DFT results

| crystal | space group | system | theory | remark | formation energy for EF in the middle of the band gap [eV] | ground-state defect charge for EF − EV = Eg/2 [e] |
|---|---|---|---|---|---|---|
| zincblende gallium antimonide | F-43m, no. 216 | Mn-on-Ga substitution (MnGa), with the pure elements as reservoirs | rev-vdW-DF2 with HSE06 band edges | an unsure finite-size correction; not checked against measurements | 1.10 | -1 |
| ordered inverse spinel zinc orthostannate | P4_122, no. 91 | La-on-Zn substitution (LaZn), on the 4c site with 4 O neighbours at a mean 1.99 Å, with the pure elements as reservoirs | rev-vdW-DF2 with HSE06 band edges | not converged with the cell's size; not checked against measurements | -4.57 | 1 |